r2SCAN run on Sr3SiO5 (100) in P4/ncc, No. 130 finished: specific surface energy = 1.03 J m⁻²
r2SCAN run on V2Si4O13 in P1, (1-10) surface (remark: may be polar) finished: specific surface energy = 1.35 J m⁻²
r2SCAN+U run on CuMg4O5 (310) in Pnnm, No. 58 finished: specific surface energy = 1.09 J m⁻²
r2SCAN run on Ag2CdSiSe2S2 (100) in C2, No. 5 finished: specific surface energy = 0.28 J m⁻²
r2SCAN+rVV10 run on Pd7Bi8 (10-10) in P-3m1, No. 164 finished: specific surface energy = 0.93 J m⁻²
LDA run on cubic NiP2 in Pa-3, (201) surface, no spin finished: specific surface energy = 1.80 J m⁻²
r2SCAN run on C16 Zr2Ni (111) in I4/mcm, No. 140, no spin finished: specific surface energy = 1.97 J m⁻²
r2SCAN run on orthorhombic Sr2Ge (102) in Pnma, No. 62 finished: specific surface energy = 0.68 J m⁻²
r2SCAN run on MgHfS2 (10-10) in P6_3/mmc, No. 194 finished: specific surface energy = 1.01 J m⁻²
r2SCAN+rVV10 run on In7GaP8 (110) in F-43m, No. 216 finished: specific surface energy = 0.85 J m⁻²
r2SCAN run on Sr2RuTaO6 (110) in P2_1/c, No. 14 (remark: may be polar) finished: specific surface energy = 1.36 J m⁻²
r2SCAN run on MnB13C in Ima2, (010) surface finished: specific surface energy = 2.36 J m⁻²
r2SCAN run on CaYNiGa3 in Cm, (101) surface, no spin finished: specific surface energy = 0.95 J m⁻²
r2SCAN+rVV10 run on Pt2Cu (40-1) in C2/m, No. 12 finished: specific surface energy = 2.17 J m⁻²
r2SCAN+rVV10 run on Ga3BSe6 (10-12) in P31m, No. 157 finished: specific surface energy = 0.37 J m⁻²
r2SCAN run on CaLaLuO2F4 (01-11) in P3m1, No. 156 finished: specific surface energy = 0.61 J m⁻²